C15 HfW2 in Fd-3m by r2SCAN (remark: +0.08 eV on another face) -> r²SCAN relative adsorption energy ΔΔE_ads(H₂O − NH₃) 0.438 eV